Simulation summary

According to PBEsol on HSE06 geometries, Cd at the In position in cubic In2O3 (charge 0, spin 1/2, on the In site with 6 O at a mean 2.19 Å, about C2 symmetry, nucleus: In with 6 O at 2.13 to 2.20 Å, 4.14 Å from the atom with the most spin, mean of 2 alike) has a NQCC of ¹¹⁵In of 147 MHz and a spin-up minus spin-down electron count in the atom's Voronoi cell of -0.001 electrons.